Task: estimate the PBE0 result for ordered Cd0.5Hg0.5S0.5Se0.5 in I-4m2.
Answer: calculated band gap 1.48 eV

Q: What does r²SCAN-L give for CoPt2Cu3 in Pmmm?
A: The calculated band gap is 0.00 eV.

Task: estimate the TASK result for Ca4SnTe5 in I4/mmm (under 3 GPa pressure).
Answer: calculated band gap 1.08 eV

Q: What does HSE give for W2GaC in P63/mmc?
A: The calculated band gap is 0.00 eV.

Q: What does sX-LDA give for ordered In0.2Ga0.2Al0.6Sb in R3m (R3m ordering, 14% unlike pairs)?
A: The calculated band gap is 0.47 eV.

Q: What does HSE06+D3(BJ) give for C12H16Cl2AuN4O2 in P-1 (under 2 GPa pressure)?
A: The calculated band gap is 0.00 eV.

Q: What does LDA give for Al2Ti2O7 in C2/m?
A: The calculated band gap is 2.90 eV.

Q: What does HSEsol+SOC give for CoPtPd2Si5 in P3m1 (-1.5% uniaxial strain along [0001])?
A: The calculated band gap is 0.00 eV.